Calculated properties

[r2SCAN+rVV10] 5L-WSe2 in the AbA BcB AbA BaB AcA configuration, sites lettered from the bottom, anions in capitals (remark: not checked against measurements): interlayer binding energy E_b per interface = 22.04 meV/Å^2, potential step (top vacuum minus bottom vacuum) = -47.2 mV, perpendicular 2D polarization P_⊥ (positive from bottom to top) = -0.418 pC/m
[r2SCAN+rVV10] 4-layer WS2 nanosheet with AbA–BcB–AbA–BcB interlayer registry, sites lettered from the bottom, anions in capitals (remark: not checked against measurements): interlayer binding energy E_b per interface = 22.20 meV/Å^2
[DFT (LDA)] a 5-layer stack of BN in Ab Ca Ac Ca Ac stacking, sites lettered from the bottom, anions in capitals (remark: not checked against measurements; the LDA lacks long-range dispersion): interlayer binding energy E_b per interface = 10.12 meV/Å^2
[r2SCAN+rVV10] 5-layer stack of MoS2 in AbA BcB CbC BaB AcA stacking, sites lettered from the bottom, anions in capitals (remark: not checked against measurements): interlayer binding energy E_b per interface = 22.19 meV/Å^2, potential step (top vacuum minus bottom vacuum) = -167.9 mV, perpendicular 2D polarization P_⊥ (positive from bottom to top) = -1.487 pC/m